Calculated properties

Compound & Space group & System & Theory & Remark & Result \\
\hline
cubic CoSi2 & Fm-3m, No. 225 & fluorite-type structure, in uniaxial strain normal to (110), lateral lattice held & RPBE & past the first instability in r2SCAN & tensile stress (true) at 15% extension 25.1 GPa; tensile stress (true) at 18% extension 26.6 GPa; tensile stress (true) at 21% extension 27.5 GPa; tensile stress (true) at 24% extension 27.8 GPa; tensile stress (true) at 27% extension 27.7 GPa; tensile stress (true) at 30% extension 27.2 GPa \\
bare (0001) surface of hexagonal La2O3 & - & reaction La* + 3 Hhfac(g) → La vacancy holding 3 H + La(hfac)3(g) at a top La atom (originally bonded to 6 O), 1.20 nm² cell & ωB97M-V//r²SCAN+rVV10 & r2SCAN+rVV10 missed its lab check on which materials etch & overall reaction energy per removed atom -2.49 eV \\
isolated Cu adatom on H-terminated Si(100)-(2×1) (one H per dimer atom) & - & - & r²SCAN+rVV10 & this method missed its lab check on barriers; a lower route may have been missed; the adatom is metastable, as it's lower once it enters or rearranges the surface; it may sink or react before it hops; may depend on the cell and k-mesh & hopping diffusion barrier E_hop along the lowest-barrier direction 0.310 eV \\
MoCl3(ads) on the mixed Mo–Si termination of tetragonal MoSi2(110) & - & - & detailed balance with unit sticking on optB88-vdW//rev-vdW-DF2 & the same calculation in rev-vdW-DF2 missed its lab check on binding energies & base-10 logarithm of the desorption rate constant in s⁻¹ at 200 °C -31.3; base-10 logarithm of the desorption rate constant in s⁻¹ at 300 °C -22.8; base-10 logarithm of the desorption rate constant in s⁻¹ at 400 °C -16.8 \\
layered hexagonal ZnO doped with 25 cat% Be, held flat & - & stress-free, one quasi-random Zn36Be12O48 cell & HSE06 on r²SCAN+rVV10 geometries & this method missed its lab check & calculated band-gap energy (counting any defect levels) 3.36 eV \\
PH3 adsorbate on F-modified α-cristobalite SiO2(101) (F: 4.9 nm⁻²) & - & coverage 0.61 per nm², intact & ωB97M-V//r²SCAN+rVV10 & not checked against measurements & adsorption energy (negative if bound) -0.26 eV \\
K adatom defect in free-standing monolayer MoTe2 (2H phase) & - & - & rev-vdW-DF2 & - & stable charge state at midgap Fermi level 1 e \\
amorphous Si2N2O & - & one H2O molecule & rev-vdW-DF2 on r²SCAN+rVV10 geometries & not checked against measurements; a learned potential made the glass; for the intact gas, which may also react with the glass & dissolution energy at the most favourable site (referenced to the free gas, negative for binding, 5-cell median) -0.58 eV \\
the gas-phase ligand exchange TaF5 + AlI3 → TaF4I + AlFI2 & - & - & PBE0-D3(BJ)//ωB97X-D3(BJ) & not checked against measurements & ΔH_rxn at 298 K 18.6 kJ/mol \\
SrTiO3 in the perovskite structure with 1 vacant Ti site and 2 vacant O sites for every 8 formula units & - & lowest arrangement found, stress-free, space group P1, pseudocubic axes a ≤ b ≤ c & PBEsol & not checked against measurements & unit-cell edge length a 3.860 Å; unit-cell edge length b 3.862 Å; lattice parameter c 3.944 Å; V/f.u. 58.80 Å³; mean metal–anion–metal bridging angle between octahedra 167.3 °; largest deviation of α, β or γ from 90° 0.5 ° \\
5-layer stack of MoS2 in AbA CaC AcA BaB AbA stacking & - & sites lettered from the bottom, anions in capitals & r²SCAN+rVV10 & not checked against measurements & CBM at K vs. vacuum (top surface) -4.387 eV; projected weight of the lowest-energy conduction band state on layer 1 from the bottom 0.00 %; projected weight of the lowest-energy conduction band state on layer 2 from the bottom 0.00 %; projected weight of the lowest-energy conduction band state on layer 3 from the bottom 0.00 %; projected weight of the lowest-energy conduction band state on layer 4 from the bottom 100 %; projected weight of the lowest-energy conduction band state on layer 5 from the bottom 0.00 % \\
CoSi(100) slab with one B atom substituted at the Si site 3.0 Å below its Co/Si-terminated surface & - & - & rev-vdW-DF2 & - & h_B above the clean-surface top atomic plane -3.01 Å; distance of B from the ideal lattice position 0.07 Å; B–Co NN distance 2.13 Å; Bader charge on B -0.14 e; greatest distance moved by a host atom 0.17 Å \\
Pca2_1 Hf0.5Zr0.5O2 (010) slab in vacuum (6 cation layers) & - & polar axis c, Hf and Zr in alternate planes, with 1 HCl taken up on each face per 27 Å² cell & r²SCAN+rVV10 & not checked against measurements & surface stress f along the 5.06 Å cell axis (f > 0 for tension) -2.24 N/m; tension-positive surface stress at right angles to the cell's 5.06 Å side -0.28 N/m; absolute shear surface stress along the 5.06 Å lattice vector 1.71 N/m \\
reaction Ti(N(CH3)2)(NH2)(Cp)* → Ti(N(CH3)2)(Cp)* + NH2* on N/Ti-terminated TiN(100) & - & - & harmonic transition-state theory on rev-vdW-DF2 & this method missed its lab check on barriers & log10 of the rate constant of the forward reaction in s⁻¹ at 200 °C -1.7; log10 of the rate constant of the forward reaction in s⁻¹ at 300 °C 0.8; log10 of the rate constant of the forward reaction in s⁻¹ at 400 °C 2.6; log10 of the reverse rate coefficient in s⁻¹ per surface site at 300 °C, for unit coverages of the reacting species 9.2 \\
uncovered Cu(111) compared with OH/NH-terminated β-Si3N4(0001) (6.0 and 6.0 per nm² respectively) & - & initial uptake of HfCl4 after the inhibitor acetylacetone (enol) (100 Pa; a full layer wherever it stays), precursor at 10 Pa & transition-state theory on rev-vdW-DF2//r²SCAN+rVV10 (no better than guessing on published processes) & this method missed its lab check on sticking probabilities; first steps on ideal surfaces, not a film's selectivity; the limits are for a further step that takes 1 s or no time; the slab has a lower form; this approach missed its lab check on selectivity; uptake on Cu(111) may be too high; uptake on hydroxylated Si3N4 may be too low & lower bound on log₁₀(r_Cu(111)/r_Si3N4) for hydroxylated Si3N4 at 150 °C -8.8; lower bound on log₁₀(r_Cu(111)/r_Si3N4) for hydroxylated Si3N4 at 250 °C -1.8; lower bound on log₁₀(r_Cu(111)/r_Si3N4) for hydroxylated Si3N4 at 350 °C -3.3; upper limit of the base-10 logarithm of the rate of uptake on Cu(111) relative to that on hydroxylated Si3N4 at 150 °C 9.2; upper limit of the base-10 logarithm of the rate of uptake on Cu(111) relative to that on hydroxylated Si3N4 at 250 °C 8.4; upper limit of the base-10 logarithm of the rate of uptake on Cu(111) relative to that on hydroxylated Si3N4 at 350 °C 7.7 \\
lanthanum- and scandium-doped Pca2_1 Hf0.5Zr0.5O2 with the two dopants on 6.25% and 6.25% of the cation sites respectively and 3.12% of the O sites vacant for charge compensation & - & stress-free, one quasi-random Hf14Zr14La2Sc2O62 cell, single domain, axis 1 the long one and 3 along the polarization as counted from fluorite & LDA & not checked against measurements; the polar phase is strongly distorted & elastic modulus C44 69 GPa; elastic modulus C55 60 GPa; elastic modulus C66 91 GPa \\